Calculated properties

monoclinic potassium yttrium carbonate (space group C2/c, no. 15) by DFT (r2SCAN) -> formation energy from the elements -2.32 eV atom⁻¹
a-HfO2 with a Ti3La metal gate by DFT (r2SCAN) (remark: a learned potential made the glass) -> vacuum work function of the separated metal slab 2.83 eV, work per unit area to separate the interface without relaxation 3.09 J m⁻²